Simulation summary

Sc<sub>2</sub>AlInN<sub>4</sub> (space group Cm, No. 8) was studied in PBE, where its mean electronic relative permittivity equals 8.778 and its long-wavelength refractive index (mean over directions) equals 2.963.
Within PBEsol, Cd<sub>4</sub>SeS<sub>3</sub> (space group P-43m, No. 215) (remark: doubtful) is found to have a mean electronic relative permittivity of 7.256.
Within PBE, defect chalcopyrite ZnGa<sub>2</sub>Te<sub>4</sub> (remark: doubtful) is found to have a mean electronic relative permittivity of 10.57 and a long-wavelength refractive index (mean over directions) of 3.251.
Within PBEsol, Zn<sub>2</sub>HfSnO<sub>6</sub> (space group R3, No. 146) is found to have a mean electronic relative permittivity of 4.683, a long-wavelength refractive index (mean over directions) of 2.164 and a birefringence (extraordinary less ordinary index) of -0.035.